Simulation summary

Formula & Space group & System & Theory & Remark & Result & experiment \\
\hline
TiCd$_{2}$ & P4/nmm & lattice fixed to that of TiAg$_{2}$ & r2SCAN+rVV10 & - & D(E) averaged from about 0.2 eV below to about 0.2 eV above E$_{F}$ 0.626 states/eV per atom & - \\
CaAg$_{4}$P$_{2}$ & Cmmm & (001)-plane biaxial strain: +1.6% & HSE06 hybrid DFT & - & D(E) averaged from about 0.2 eV below to about 0.2 eV above E$_{F}$ 0.201 states/eV per atom; E(ε) − E(0) 4.032 meV per atom; ⟨σ$_{∥}$⟩ (tension positive) 2.064 GPa & - \\
Sc3SnO & Pm-3m & - & HISS & - & D(E) averaged from about 0.2 eV below to about 0.2 eV above E$_{F}$ 0.872 states/eV per atom & - \\
Dy$_{2}$O$_{2}$Se & P$\bar{3}$m1 & - & r2SCAN meta-GGA & - & D(E) averaged from about 0.2 eV below to about 0.2 eV above E$_{F}$ 1.887 states/eV per atom; spin polarisation of the electronic states near the Fermi level -100 %; maximum atom-resolved spin moment 4.864 μB & ordered moment 9 μB (for Dy, 1.5 K) \\
CaFe$_{2}$Al$_{3}$ & P4/mmm & [110]–[001] shear strain: +1.12% & DFT-LDA & - & D(E) averaged from about 0.2 eV below to about 0.2 eV above E$_{F}$ 1.088 states/eV per atom; spin polarisation of the electronic states near the Fermi level -37.89 %; maximum atom-resolved spin moment 1.340 μB & - \\
AgCuNi$_{2}$O$_{4}$ & P$\bar{6}$m2 & - & AM05+SOC & - & D(E) averaged from about 0.2 eV below to about 0.2 eV above E$_{F}$ 0.612 states/eV per atom; maximum atom-resolved spin moment 0.564 μB; maximum absolute local orbital moment 0.047 μB & - \\
LaPt$_{2}$Al$_{2}$ & I4/mmm & - & rev-vdW-DF2 & - & D(E) averaged from about 0.2 eV below to about 0.2 eV above E$_{F}$ 0.655 states/eV per atom & - \\
L12 TiCo$_{3}$ & Pm$\bar{3}$m & - & DFT (PBEsol) & - & D(E) averaged from about 0.2 eV below to about 0.2 eV above E$_{F}$ 1.331 states/eV per atom; Fermi velocity averaged over the Fermi surface 2.302 10⁵ m/s; spin polarisation of the electronic states near the Fermi level -42.51 %; maximum atom-resolved spin moment 0.948 μB & - \\
CaScAg$_{2}$Pb$_{2}$ & P$\bar{3}$m1 & lattice fixed to that of CaScCu$_{2}$Pb$_{2}$ & r2SCAN+rVV10 & - & D(E) averaged from about 0.2 eV below to about 0.2 eV above E$_{F}$ 0.360 states/eV per atom & - \\
Ti$_{5}$Mo & Cmmm & lattice fixed to that of V$_{5}$Mo & OFR2 & - & D(E) averaged from about 0.2 eV below to about 0.2 eV above E$_{F}$ 1.380 states/eV per atom & - \\
InAl$_{2}$NSb$_{2}$ & Cm & - & DFT (PBEsol) & - & D(E) averaged from about 0.2 eV below to about 0.2 eV above E$_{F}$ 0.211 states/eV per atom & - \\
Hg$_{3}$SbS$_{4}$ & P$\bar{4}$3m & - & optB88-vdW & - & D(E) averaged from about 0.2 eV below to about 0.2 eV above E$_{F}$ 0.640 states/eV per atom & - \\
TiCu & Pmma & - & HSE06 hybrid DFT & doubtful: it relaxed to a cell whose proportions differ from the given one's by over 8% & D(E) averaged from about 0.2 eV below to about 0.2 eV above E$_{F}$ 0.564 states/eV per atom; spin polarisation of the electronic states near the Fermi level -18.85 %; maximum atom-resolved spin moment 0.921 μB & - \\
Nb$_{2}$CSi & Imm2 & lattice fixed to that of W$_{2}$CSi & r2SCAN+rVV10+SOC & doubtful: the cells may differ in a second way, such as a distortion that only some of them made, so their differences needn't come from the stated change & D(E) averaged from about 0.2 eV below to about 0.2 eV above E$_{F}$ 0.405 states/eV per atom; Fermi velocity averaged over the Fermi surface 3.702 10⁵ m/s & - \\
ZrNb2C2 & Immm & - & WC & - & D(E) averaged from about 0.2 eV below to about 0.2 eV above E$_{F}$ 0.320 states/eV per atom & - \\
YAg5As & P4/mmm & - & r2SCAN meta-GGA & - & D(E) averaged from about 0.2 eV below to about 0.2 eV above E$_{F}$ 0.422 states/eV per atom & - \\
Mn2As & P4/nmm & - & LAK & - & D(E) averaged from about 0.2 eV below to about 0.2 eV above E$_{F}$ 0.547 states/eV per atom; spin polarisation of the electronic states near the Fermi level -24.21 %; maximum atom-resolved spin moment 4.002 μB & ordered moment 3.5 μB (tetragonal, for Mn, 290 K, Mn II site) \\
MoSi2-type Ti$_{2}$Zn & - & - & LDA+SOC & - & D(E) averaged from about 0.2 eV below to about 0.2 eV above E$_{F}$ 1.097 states/eV per atom; Fermi velocity averaged over the Fermi surface 2.601 10⁵ m/s & - \\
CoPdAg$_{2}$In & P3m1 & (0001)-plane biaxial strain: +2.4% & r2SCAN meta-GGA & - & D(E) averaged from about 0.2 eV below to about 0.2 eV above E$_{F}$ 0.487 states/eV per atom; spin polarisation of the electronic states near the Fermi level -27.00 %; maximum atom-resolved spin moment 2.112 μB; E(ε) − E(0) 10.13 meV per atom; ⟨σ$_{∥}$⟩ (tension positive) 3.607 GPa & - \\
AuCu & I41/amd & - & MS0 & - & D(E) averaged from about 0.2 eV below to about 0.2 eV above E$_{F}$ 0.294 states/eV per atom; Fermi velocity averaged over the Fermi surface 10.30 10⁵ m/s & - \\
HfInTe$_{2}$ & R$\bar{3}$m & lattice fixed to that of HfInSe$_{2}$ & r2SCAN meta-GGA & - & D(E) averaged from about 0.2 eV below to about 0.2 eV above E$_{F}$ 0.432 states/eV per atom; Fermi velocity averaged over the Fermi surface 7.058 10⁵ m/s; Drude ħω_p (rms average over x, y and z) 4.721 eV; free-carrier plasma energy in the ab plane 5.042 eV; intraband plasma energy for polarisation parallel to the c axis 4.001 eV; direction-averaged ρλ 16.68 10⁻¹⁶ Ω m² & - \\
Sc$_{2}$GeSe & R$\bar{3}$m & [0001]–[1$\bar{1}$00] shear strain: +1.12% & r2SCAN meta-GGA & - & D(E) averaged from about 0.2 eV below to about 0.2 eV above E$_{F}$ 0.160 states/eV per atom; Fermi velocity averaged over the Fermi surface 5.566 10⁵ m/s; E(ε) − E(0) 0.511 meV per atom; shear stress τ 0.709 GPa & - \\
HfTiSe$_{2}$Te$_{2}$ & P2/m & +2% [010] uniaxial strain & r2SCAN-L & - & D(E) averaged from about 0.2 eV below to about 0.2 eV above E$_{F}$ 0.242 states/eV per atom & - \\
V$_{2}$CN & P3m1 & lattice fixed to that of Ta$_{2}$CN & AM05 & - & D(E) averaged from about 0.2 eV below to about 0.2 eV above E$_{F}$ 1.075 states/eV per atom; Fermi velocity averaged over the Fermi surface 1.830 10⁵ m/s; spin polarisation of the electronic states near the Fermi level 7.58 %; maximum atom-resolved spin moment 1.363 μB & - \\